Calculated properties

TiN(111), with a full layer of O in the places of the next N, recoil ejection of N from the surface, N atom 2.18 Å below the topmost atom, with 6 N-Ti bonds to the surface, recoil along the outward surface normal, 0.93 nm² cell, 0 K
functional: PBEsol on r2SCAN geometries
remark: not checked against measurements
energy to remove a neutral N atom to infinity without relaxation: 8.66 eV

Si(110) surface capped with one H per outermost atom and then modified by adding HCl at an areal density of 0.8 nm⁻², recoil ejection of SiH2 from the surface, SiH₂ recoiling as a unit along the outward normal, bound to the surface by 2 Si–Si bonds, its Si initially 1.36 Å below the uppermost atom, 1.25 nm² supercell at 0 K
functional: DFT (r2SCAN)
remark: this method missed its lab check on differences between elements' cohesive energies
rigid separation energy of neutral SiH₂ from the surface (no atoms relaxed): 5.30 eV